DFT results

At the DFT (r2SCAN) level, monoclinic lithium platinate [#12] shows a dominant Raman mode frequency of 606 cm-1, a percentage of the total Raman spectral area in the strongest line of 48, a Raman scattering efficiency of the most intense mode of 910 ×10⁻⁹ per cm per sr, a sum of the scattering efficiencies of all Raman lines of 1900 ×10⁻⁹ per cm per sr and a mean ε∞ of 5.04.
At the DFT (r2SCAN) level, MgHgO2 [R-3m] shows a dominant Raman mode frequency of 682 cm-1, a percentage of the total Raman spectral area in the strongest line of 95, a Raman scattering efficiency of the most intense mode of 2800 ×10⁻⁹ per cm per sr, a sum of the scattering efficiencies of all Raman lines of 3000 ×10⁻⁹ per cm per sr and a mean ε∞ of 4.84.
According to DFT (r2SCAN), Lu4Zr3O12 [P1] has a dominant Raman mode frequency of 464 cm-1, a percentage of the total Raman spectral area in the strongest line of 9, a Raman scattering efficiency of the most intense mode of 35 ×10⁻⁹ per cm per sr, a sum of the scattering efficiencies of all Raman lines of 400 ×10⁻⁹ per cm per sr and a mean ε∞ of 4.33.
According to DFT (r2SCAN), monoclinic CaYAl3O7 [#4] has a dominant Raman mode frequency of 615 cm-1, a percentage of the total Raman spectral area in the strongest line of 16, a Raman scattering efficiency of the most intense mode of 15 ×10⁻⁹ per cm per sr, a sum of the scattering efficiencies of all Raman lines of 99 ×10⁻⁹ per cm per sr and a mean ε∞ of 3.07.
At the DFT (r2SCAN) level, BaSn3O4 [P-62c] shows a dominant Raman mode frequency of 380 cm-1, a percentage of the total Raman spectral area in the strongest line of 29, a Raman scattering efficiency of the most intense mode of 720 ×10⁻⁹ per cm per sr, a sum of the scattering efficiencies of all Raman lines of 2500 ×10⁻⁹ per cm per sr and a mean ε∞ of 5.50.
At the r²SCAN+rVV10 and r²SCAN level, hexagonal antiperovskite Ba3BiN shows a dominant Raman mode frequency of 73 cm-1, a percentage of the total Raman spectral area in the strongest line of 63, a Raman scattering efficiency of the most intense mode of 2200 ×10⁻⁹ per cm per sr, a sum of the scattering efficiencies of all Raman lines of 3400 ×10⁻⁹ per cm per sr and a mean ε∞ of 9.73.
According to DFT (r2SCAN), triclinic KHC4O4Cl2 [#1] has a dominant Raman mode frequency of 92 cm-1, a percentage of the total Raman spectral area in the strongest line of 16, a Raman scattering efficiency of the most intense mode of 98 ×10⁻⁹ per cm per sr, a sum of the scattering efficiencies of all Raman lines of 630 ×10⁻⁹ per cm per sr and a mean ε∞ of 2.66.
According to DFT (r2SCAN), barium tetragermanate-type BaSi4O9 [#150] has a dominant Raman mode frequency of 593 cm-1, a percentage of the total Raman spectral area in the strongest line of 13, a Raman scattering efficiency of the most intense mode of 11 ×10⁻⁹ per cm per sr, a sum of the scattering efficiencies of all Raman lines of 90 ×10⁻⁹ per cm per sr and a mean ε∞ of 2.86.